1. amorphous Al2SiO5, reaction Al-O + H2O → Al-OH + H-O of one molecule with one Al-O bond, mean over 3 typical bonds: r²SCAN on r²SCAN+rVV10 geometries (remark: the same calculation in r2SCAN+rVV10 missed its lab check on reaction energies; a learned potential made the glass; the search is unsure in glasses with a metal; at some sites the attacked bond doesn't fully break) ΔrE relative to the infinitely separated molecule and glass, negative if exoergic 0.70 eV
2. Si0.5Ge0.5(100)-(2×1), with one H on each dimer atom, reaction Ge-H* + BuSH → Ge-SBu* + H2 (BuSH = butanethiol), 1.22 nm² cell: HSE06-D3(BJ)//r²SCAN+rVV10 (remark: not checked against measurements; one random arrangement of the alloy) reaction energy before product desorption, relative to the separated reactants -0.69 eV, reaction energy from the separated reactants to the separated products -0.63 eV, E_des of the gaseous product 0.05 eV
3. PSG with a 1:8 P:Si atomic ratio (modeled as Si32P4O74), reaction Si-O + H2 → Si-H + H-O of one molecule with one Si-O bond, lowest found in a search over such bonds: r²SCAN on r²SCAN+rVV10 geometries (remark: the same calculation in r2SCAN+rVV10 missed its lab check on reaction energies; the glass is a bond-switching model) ΔrE relative to the infinitely separated molecule and glass, negative if exoergic 0.62 eV
4. surface reaction Mo(OH)F4_ads → MoF4_ads + OH_ads over Mo(110): rev-vdW-DF2 (remark: this method puts whole depositions too far uphill) reaction energy for separately adsorbed reactants and products -0.52 eV
5. surface decomposition of Al(CH3)Cl* to Al(CH3)* + Cl* on the Al termination of Al3Ta(110): rev-vdW-DF2 (remark: this method puts whole depositions too far uphill) reaction energy for separately adsorbed reactants and products 0.48 eV
6. clean tungsten (110) surface, reaction [C4H7O]* + MoOCl4 → Cl* + [C4H7O]MoOCl3* at a full inhibitor layer of butanal (bound by butanal → C4H7O* + ½ H2; 4.0 per nm²), 1.48 nm² cell: r²SCAN+rVV10 (remark: not checked against measurements) reaction energy before product desorption, relative to the separated reactants -1.98 eV
7. reaction Sc(acac)2* + H* → Sc(acac)* + Hacac* on Sc/Si-terminated ScSi(010) (axes c < a < b), Hacac: acetylacetone (enol), acac: acetylacetonate: rev-vdW-DF2 (remark: this method puts whole depositions too far uphill; the program warned about an electronic state) reaction energy for separately adsorbed reactants and products 2.60 eV
8. elementary step H2* → 2H* on the Ir(111) surface: rev-vdW-DF2 (remark: not checked against measurements) reaction energy for separately adsorbed reactants and products -0.96 eV
9. 2×1-reconstructed clean Si(001) surface at −1.5% biaxial in-plane strain, reaction S (adatom) + Si (top layer) → S (top layer) + Si (adatom) (an adatom's exchange into the top layer), 2.29 nm² cell: HSE06-D3(BJ)//r²SCAN+rVV10 (remark: not checked against measurements; a bare dimer is flat rather than buckled in some state) reaction energy 1.01 eV, reaction energy for forming the product at the most favourable site found 0.62 eV
10. CH2CHCHCH(ads) → CHCHCHCH(ads) + H(ads) on TiN(100) with mixed N/Ti termination: r²SCAN+rVV10//rev-vdW-DF2 (remark: not checked against measurements) reaction energy for separately adsorbed reactants and products 0.87 eV
11. amorphous HfO2 with 6.7 OH per nm², carrying the product of O-H* + MoO2Cl2 → O-MoO2Cl* + HCl, reaction MoO2Cl* + H2 → MoHOCl(OH)*, 1.19 nm² cell: HSE06-D3(BJ)//r²SCAN+rVV10 (remark: not checked against measurements; one patch of a glass that a learned potential made) reaction energy before product desorption, relative to the separated reactants 0.22 eV
12. amorphous Si2N2O (1.7 NH2/nm², 3.4 OH/nm², 3.4 NH/nm²), reaction O-H* + SiH3Cl → O-SiH3* + HCl, 1.18 nm² cell: ωB97M-V//r²SCAN+rVV10 (remark: not checked against measurements; its edge-sharing tetrahedra may be unusually reactive; one patch of a glass that a learned potential made; the slab has a lower form) reaction energy before product desorption, relative to the separated reactants -0.36 eV, reaction energy from the separated reactants to the separated products -0.27 eV, E_des of the gaseous product 0.09 eV